DFT results

With HSE, we obtain for Ac₂GeI₂ (space group #166) a theoretical layer band gap of 0.90 eV. Calculations on Cl₇SV₃ (space group #8) with HSE yield a theoretical layer band gap of 2.58 eV. With HSE, we obtain for Cl₆ZnZr (space group #163) a theoretical layer band gap of 4.66 eV. Calculations on FPtSe₂ (space group #2) with HSE yield a theoretical layer band gap of 1.40 eV. With HSE, we obtain for Br₂Cu₂O₄Sr₃ (space group #139) a theoretical layer band gap of 2.46 eV. Calculations on F₂HgI₂Tl₂ (space group #12) with HSE yield a theoretical layer band gap of 2.49 eV. With r²SCAN+rVV10, we obtain for InS₃Si (space group #12) a theoretical layer band gap of 2.03 eV and a theoretical layer least direct gap of 2.08 eV. With HSE, we obtain for CoI2 (space group P-3m1) a theoretical layer band gap of 2.69 eV.